First-principles data

We ran r²SCAN on FeNi<sub>9</sub>In<sub>2</sub> (P4/mmm, no. 123) and found that its per-atom electron population of the occupied In(5p) states is 2.5 and its DOS-weighted average of E − E<sub>F</sub> over occupied In 5p states is -4.10 eV. When C<sub>31</sub>H<sub>41</sub>ClCuN<sub>5</sub>O (P1, no. 1) is calculated with r2SCAN+rVV10, the per-atom electron population of the occupied C(2p) states is 2.7, the normalized first moment of the occupied C 2p projected density of states about the VBM is -6.17 eV, the per-atom electron population of the occupied O(2p) states is 4.7, the normalized first moment of the occupied O 2p projected density of states about the VBM is -4.49 eV, the per-atom electron population of the occupied Cl(3p) states is 5.7 and the normalized first moment of the occupied Cl 3p projected density of states about the VBM is -3.14 eV.